Computed values

compound; space group; system; method; calculated band-gap energy [eV]; lab value
cinnabar-type CdTe; P3121; -0.5% uniaxial strain along [1-100]; mBJ; 1.02; unstrained CdTe (F-43m): band gap = 1.45 eV (298 K)
In3AlN2PAs; P1, triclinic; -1% uniaxial strain along [001]; HSE06 hybrid DFT; 0.93; -
WMoNaK3O8; P3m1, trigonal; +0.5% uniaxial strain along [11-20]; SCAN0; 7.35; -
Ba4H4At3I; I4mm, tetragonal; -; r2SCAN meta-GGA; 3.13; -
BiSbTe2Cl2; Pm, monoclinic; -; RS-DDH; 1.80; -
Ga2Se2S; Cm, monoclinic; -4.5% biaxial strain in the (100) plane, other dimensions held; r2SCAN+D3(BJ)-ATM; 1.28; -
AlSb; F-43m; at 1 GPa; DD-RSH-CAM; 1.68; AlSb (F-43m) at ambient pressure: band gap = 1.65 eV (indirect)
Cs3PS3; R3m, rhombohedral; +1.5% uniaxial strain along [1-100], other dimensions held; DD-RSH-CAM; 4.31; -
Hf2BiNaO6; R3, rhombohedral; +1% uniaxial strain along [11-20]; DFT-LDA; 3.20; -
W3Nb; Pmm2; -; r2SCAN+rVV10+SOC; 0.00; -
Cr4N; Cmmm, orthorhombic; -; WC; 0.00; -
Rh2Ru; P-3m1, trigonal; -; GGA-PBEsol; 0.00; -
Hg3CdS2Te2; Amm2, orthorhombic; -; HSE06 hybrid DFT; 0.27; -
V5Mo2; R-3m; -; r2SCAN meta-GGA; 0.00; -
alpha-germanium(II) selenide; -; -; DD-r2SCANH; 1.43; band gap = 1.1 eV (orthorhombic, indirect)
β-vanadia; -; -1.2% biaxial strain in the (001) plane; SCAN+rVV10; 1.83; unstrained V2O5 (Pmmn): band gap = 2.34 eV
ZnAg2SiSe2S2; Pc, monoclinic; -; GGA-PBEsol; 0.90; -
Sn2LiI5; C2, monoclinic; +1% uniaxial strain along [100]; GLLB-SC; 2.08; -
HgCd2Se3; Cc, monoclinic; +1.5% biaxial strain in the (001) plane, other dimensions held; HSE06 hybrid DFT; 0.83; -
Zn3AuPd2; P4/mmm, tetragonal; +1% biaxial strain in the (001) plane; HSE06 hybrid DFT; 0.00; -
Mg3HgS2Se2; Pmm2, orthorhombic; -; PBE0; 2.95; -
MgCuAgSiTe4; I-4, tetragonal; on the lattice of AgCuCdSiTe4; r2SCAN meta-GGA; 0.95; -
Mn3VNb2; P4/mmm, tetragonal; -; HSE06 hybrid DFT; 0.00; -
Mo2SSe3; C2/m, monoclinic; -; BEEF-vdW; 0.00; -
La2Ge2Se; R-3m, rhombohedral; -; HSE12; 0.00; -
HfSc2SrO6; R3, rhombohedral; -; HISS; 7.19; -
titanium monosulphide; P-62m, hexagonal; -; HSE06 hybrid DFT; 0.00; -
Ag4Sr2Ba2SbAs3; Cm, monoclinic; -; HISS; 0.73; -
In3P2As; C222, orthorhombic; -; r2SCAN+D3(BJ)-ATM; 0.70; -
Zr3SeS5; R3, rhombohedral; -; DD-RSH-CAM; 1.88; -
ZrTa2Rh9; P-3m1; -; HSE06 hybrid DFT; 0.00; -
Al3ScN4; Amm2, orthorhombic; at 10 GPa; ωB97X; 9.21; -